Computed values

| Formula | System | Method | Remark | Shortest bond length Si-N [Å] | Longest bond length Si-N [Å] | Bond length Si-Cl (to the adsorbate) [Å] |
|---|---|---|---|---|---|---|
| bare β-Si3N4(0001) | surface Si atom (bonded to 3 N, and to Cl of the adsorbate; 0.3 Å below the adsorbate-free surface's top heavy atom) beside intact adsorbed Cl2, coverage 0.67 per nm² | r²SCAN+rVV10 | the surface is metastable, as it has a lower form; at best metastable, as a reacted form is lower | 1.61 | 1.78 | 2.33 |